Simulation summary

According to PET-OMat-S (machine-learned potential), YScZnAg [F-43m] has a heat of formation of -0.33 eV atom⁻¹.
At the PET-MAD-S 1.6 (machine-learned potential) level, CaLaNS [R3m] shows a heat of formation of -1.98 eV atom⁻¹.
According to r2SCAN+D3(BJ)-ATM, BaPtAs2O8 [C2/m] (remark: doubtful: it includes the strain energy of another functional's geometry) has a heat of formation of -1.59 eV atom⁻¹.
According to r2SCAN+SOC, TaAs [I41md] (remark: doubtful: it includes the strain energy of another functional's geometry) has a heat of formation of -0.63 eV atom⁻¹.
At the r2SCAN-L level, GaPSSe3 [P1] shows a heat of formation of -0.37 eV atom⁻¹.
At the TPSS level, Ra4SrO5 [I4/m] (remark: doubtful: it includes the strain energy of another functional's geometry) shows a heat of formation of -2.42 eV atom⁻¹.
According to GGA-PBEsol, Ni3InSn2 [R32] has a heat of formation of -0.22 eV atom⁻¹.
According to HSE, AuFe2Zn [P4/mmm] has a heat of formation of -0.10 eV atom⁻¹.
According to HSE, RbLiGeF6 [P312] has a heat of formation of -2.88 eV atom⁻¹.
According to MACE-MPA-0 (machine-learned potential), InGaB3Sb5 [Cm] has a heat of formation of 0.30 eV atom⁻¹.
According to r2SCAN+SOC, ZrScAg8 [P4/m] has a heat of formation of -0.12 eV atom⁻¹.
According to SevenNet-0+D3(BJ) (machine-learned potential), SrAgSb [P63/mmc] has a heat of formation of -0.74 eV atom⁻¹.
At the GGA-PBEsol level, CaGeIn4O8 [R3m] shows a heat of formation of -1.73 eV atom⁻¹.
At the r²SCAN level, WTiAl10 [P312] shows a heat of formation of -0.19 eV atom⁻¹.
At the AM05 level, ordered Hf0.5Zr0.5B2 [P6/mmm] (remark: doubtful: it includes the strain energy of another functional's geometry) shows a heat of formation of -1.14 eV atom⁻¹.
According to GGA-PBEsol, ordered Ba0.5Sr0.5La2CdO5 [I422] has a heat of formation of -2.69 eV atom⁻¹.
At the HSE level, Sc2SbO2 [I4/mmm] shows a heat of formation of -2.74 eV atom⁻¹.
According to GGA-PBEsol, Hf3Zr3AuSn [R3] has a heat of formation of -0.37 eV atom⁻¹.
At the TPSS level, Sc3Sb2S [Immm] (remark: doubtful: it includes the strain energy of another functional's geometry) shows a heat of formation of -1.28 eV atom⁻¹.
At the r²SCAN level, LaAu4 [I4/mmm] shows a heat of formation of -0.63 eV atom⁻¹.
At the r2SCAN+SOC level, Ta3NbV2C6 [P4mm] shows a heat of formation of -0.64 eV atom⁻¹.
According to r²SCAN, Be2PdO4 [Cmmm] has a heat of formation of -1.36 eV atom⁻¹.
At the optB86b-vdW level, RhNiAg4 [Pmmm] (remark: doubtful: it includes the strain energy of another functional's geometry) shows a heat of formation of 0.24 eV atom⁻¹.
At the MACE-MPA-0 (machine-learned potential) level, ZnSnO3 (zinc metastannate) [Amm2] shows a heat of formation of -1.48 eV atom⁻¹.
At the r²SCAN level, Ba3W2O9 [R-3m] shows a heat of formation of -2.92 eV atom⁻¹.
At the optB88-vdW level, TiSn2Se6 [C2/m] (remark: doubtful: it includes the strain energy of another functional's geometry) shows a heat of formation of -0.51 eV atom⁻¹.
According to r²SCAN, Pd3AuZn4 [P4/mmm] has a heat of formation of -0.50 eV atom⁻¹.
According to optB86b-vdW, K2CaZrS4 [P2/m] has a heat of formation of -1.84 eV atom⁻¹.
At the GGA-PBEsol level, HfMo5Ga2 [P-4m2] shows a heat of formation of -0.18 eV atom⁻¹.
At the r²SCAN level, Hf6VMoSi4 [C2/m] shows a heat of formation of -0.46 eV atom⁻¹.
At the BEEF-vdW level, Rh5Au4 [I4/mmm] shows a heat of formation of 0.19 eV atom⁻¹.
According to r2SCAN+SOC, Ti5TaAl2C4 [P3m1] has a heat of formation of -0.90 eV atom⁻¹.